Computed values

the GdCd₃ (101̄0) surface [P6₃/mmc] (11.4-Å-thick slab) was studied in r²SCAN, where its spin polarisation in the vicinity of the Fermi level equals 4.94 % and its largest atomic spin magnetic moment equals 7.026 Bohr magnetons. Within r²SCAN, Pd₈CrCu₂₃ [P4/mmm] (remark: doubtful) is found to have a spin polarisation in the vicinity of the Fermi level of 15.17 %. Within r²SCAN+rVV10, a sheet of NbCo₂Te₃ [P2₁/m] (number of layers: 2) (remark: doubtful: differences from other cells or methods may come from unequal k-meshes, smearings or other settings) is found to have a spin polarisation in the vicinity of the Fermi level of -39.55 %. Substitutional manganese on the ruthenium site (MnRu) in Ba₃ZrRu₂O₉ [P6₃/mmc] (1 in every 4 substituted) was studied in r²SCAN, where its spin polarisation in the vicinity of the Fermi level equals -68.86 %, its total spin magnetic moment of the cell equals 1 Bohr magnetons and its largest atomic spin magnetic moment equals 2.595 Bohr magnetons. The (110) surface of Fe3Pd5 [P4/mmm] (5.7 Å film) was studied in GGA-PBEsol (remark: doubtful), where its spin polarisation in the vicinity of the Fermi level equals -71.14 %. Substitutional sulfur on the boron site (SB) in AlB2-type MnB₂ (1 in every 16 substituted) was studied in HSE (remark: doubtful: the cell may not be fully relaxed), where its spin polarisation in the vicinity of the Fermi level equals 1.86 % and its total spin magnetic moment of the cell equals 0.414 Bohr magnetons. the CoPd (112̄0) surface [P6̄m2] (5.3-Å-thick slab) was studied in r²SCAN (remark: doubtful), where its spin polarisation in the vicinity of the Fermi level equals -51.84 %. Within r²SCAN, Ru substituting for Co in a sheet of CoO2 (1 in 12) is found to have a spin polarisation in the vicinity of the Fermi level of -88.14 % and a total spin magnetic moment of the cell of 13 Bohr magnetons. Ni₄Pd₃Al [Fmmm] was studied in GAM, where its spin polarisation in the vicinity of the Fermi level equals -58.29 % and its largest atomic spin magnetic moment equals 0.541 Bohr magnetons. Within HISS, Ag₃CuCo₂Sn₂ [R3̄m] (remark: doubtful) is found to have a spin polarisation in the vicinity of the Fermi level of -13.67 % and a largest atomic spin magnetic moment of 1.899 Bohr magnetons. Within HSE, the (11-20) surface of EuPdP [P63/mmc] (4.1 Å film) is found to have a spin polarisation in the vicinity of the Fermi level of 25.23 % and a largest atomic spin magnetic moment of 6.874 Bohr magnetons. the Pd₃NiZn₂ (010) surface [Cmmm] (19.0-Å-thick slab) was studied in HSE (remark: doubtful), where its spin polarisation in the vicinity of the Fermi level equals 0.16 %. Within BEEF-vdW, the (100) surface of MgFe4Sn6 [I-42m] (9.8 Å film) (remark: doubtful) is found to have a spin polarisation in the vicinity of the Fermi level of -26.56 %. Within r²SCAN, the Sc₄Ru₃Fe (100) surface [I4/mmm] (11.2-Å-thick slab) (remark: doubtful) is found to have a spin polarisation in the vicinity of the Fermi level of -12.58 %. the MgMnAu₂ (110) surface [P4/mmm] (6.8-Å-thick slab) was studied in r²SCAN (remark: doubtful), where its spin polarisation in the vicinity of the Fermi level equals -32.29 %. Within GGA-PBEsol, substitutional palladium on the gold site (PdAu) in NiAu₂ [I4/mmm] (1 in every 18 substituted) (remark: doubtful) is found to have a spin polarisation in the vicinity of the Fermi level of -7.66 % and a total spin magnetic moment of the cell of 0.640 Bohr magnetons. Within vdW-DF2, FePt3 [P63/mmc] (remark: doubtful) is found to have a spin polarisation in the vicinity of the Fermi level of -32.81 %. Substitutional palladium on the vanadium site (Pd_V) in MgV₂O₄ [I4₁/amd] (1 in every 8 substituted) was studied in r²SCAN, where its spin polarisation in the vicinity of the Fermi level equals -3.89 %, its total spin magnetic moment of the cell equals 1.153 Bohr magnetons and its largest atomic spin magnetic moment equals 1.615 Bohr magnetons. Within r²SCAN+rVV10, a neutral missing titanium atom (VTi) (site 1 of 2) in Ti₃CoS₆ [R3̄] (cell size N_atoms = 30) (remark: doubtful) is found to have a spin polarisation in the vicinity of the Fermi level of 2.40 % and a total spin magnetic moment of the cell of 2.069 Bohr magnetons. A sheet of Li₂OsCl₆ [R3̄] (1-layer slab) was studied in r²SCAN+rVV10, where its spin polarisation in the vicinity of the Fermi level equals -100 % and its largest atomic spin magnetic moment equals 1.323 Bohr magnetons. Mn substituting for V in B2 VRu [Pm-3m] (1 in 16) was studied in r²SCAN+rVV10, where its spin polarisation in the vicinity of the Fermi level equals 54.51 % and its largest atomic spin magnetic moment equals 3.857 Bohr magnetons. Co substituting for Pd in SrPdAs [P63/mmc] (1 in 8) was studied in r²SCAN, where its spin polarisation in the vicinity of the Fermi level equals -13.58 %, its total spin magnetic moment of the cell equals 2.634 Bohr magnetons and its largest atomic spin magnetic moment equals 1.964 Bohr magnetons. Within r²SCAN, the CoPtNi₂ (100) surface [I4̄m2] (9.0-Å-thick slab) is found to have a spin polarisation in the vicinity of the Fermi level of -72.58 % and a largest atomic spin magnetic moment of 2.219 Bohr magnetons. Within HISS, a (001) film of Pt₃AgCu₈ (thickness ≈ 13 Å, indexed as {111} in the underlying cubic cell, Co substituted for the outermost Cu) (remark: doubtful) is found to have a spin polarisation in the vicinity of the Fermi level of 2.56 %. MgNi₂O₄ [C2/m] was studied in r²SCAN+rVV10, where its spin polarisation in the vicinity of the Fermi level equals 99.95 % and its largest atomic spin magnetic moment equals 0.918 Bohr magnetons. Within HSE, a neutral Se vacancy (next to 1 Hf and 2 Ti) in a sheet of HfTiVSe6 (27-atom cell) is found to have a spin polarisation in the vicinity of the Fermi level of 54.07 %, a total spin magnetic moment of the cell of 5.002 Bohr magnetons and a largest atomic spin magnetic moment of 1.924 Bohr magnetons. Within GGA-PBEsol, Zn substituting for Ni (6-fold site) in CaCu5-type LaNi5 [P6/mmm] (10% Zn) is found to have a spin polarisation in the vicinity of the Fermi level of -11.95 %, a total spin magnetic moment of the cell of 1.04 Bohr magnetons and a largest atomic spin magnetic moment of 0.171 Bohr magnetons. the Y₂CoZn (110) surface [P4/mmm] (7.2-Å-thick slab) was studied in HSEsol, where its spin polarisation in the vicinity of the Fermi level equals -12.33 % and its largest atomic spin magnetic moment equals 1.713 Bohr magnetons. Within GGA-PBEsol, substitutional boron on the phosphorus site (BP) in CePdP [P6₃/mmc] (1 in every 8 substituted) (remark: doubtful: the average over energy may be far from the value at the Fermi level itself, and can even change the other way) is found to have a spin polarisation in the vicinity of the Fermi level of 54.13 %. A sheet of CoSeBr [Pmmn] (number of layers: 2) was studied in rVV10 (remark: doubtful), where its spin polarisation in the vicinity of the Fermi level equals 3.28 %. the FeZn₂ (110) surface [I4/mmm] (3.6-Å-thick slab) was studied in r²SCAN (remark: doubtful), where its spin polarisation in the vicinity of the Fermi level equals -7.30 %. A (100) film of Ir3Co (about 8 Å thick, with Fe for the outermost Co) was studied in GGA-PBEsol (remark: doubtful: the run may have ended in a false, metastable or unconverged electronic or spin state), where its spin polarisation in the vicinity of the Fermi level equals -8.62 %.